Computed values

With r²SCAN, we obtain for Al₃AuGe₂Sc₃ (space group P6̄2m) a formation energy per atom of -0.73 eV per atom.
Calculations on AgAl₃Ca (space group Cmcm) with r²SCAN yield a bulk elastic modulus of 70 GPa.